| Compound | Theory | Remark | Highest Γ-point phonon frequency [cm^-1] |
|---|---|---|---|
| CsCl-type RuHf | rev-vdW-DF2 | without LO-TO splitting | 161 |